DFT results

HSE06 hybrid DFT run on red copper oxide [Pn-3m], H in an interstitial position (H_i) (remark: spin-orbit coupling matters here, and is left out) finished: transition level above valence band (+1/0) = 0.38 eV, transition level below conduction band (+1/0) = 1.65 eV, transition level above valence band (0/-1) = 1.59 eV, transition level below conduction band (0/-1) = 0.44 eV
r2SCAN+rVV10 run on an adatom of Sn on free-standing monolayer GaS (remark: such values missed their lab check) finished: transition level above valence band (0/-1) = 2.58 eV, transition level below conduction band (0/-1) = 0.22 eV, transition level relative to the vacuum level (0/-1) = -3.91 eV